We ran r2SCAN meta-GGA on OsNa3N2 (No. 14) and found that its spin-orbit-corrected cohesive energy E_coh is 3.59 eV per atom.
When NbTa3Ti (No. 12) is calculated with r2SCAN meta-GGA, the spin-orbit-corrected cohesive energy E_coh is 6.68 eV per atom.
We ran r2SCAN meta-GGA on Ta4ZrS8 (No. 194) and found that its spin-orbit-corrected cohesive energy E_coh is 5.95 eV per atom.
When KOsP2O8 (No. 148) is calculated with r2SCAN meta-GGA, the spin-orbit-corrected cohesive energy E_coh is 5.18 eV per atom.
We ran r2SCAN meta-GGA on IrRbS2 (No. 166) and found that its spin-orbit-corrected cohesive energy E_coh is 4.09 eV per atom.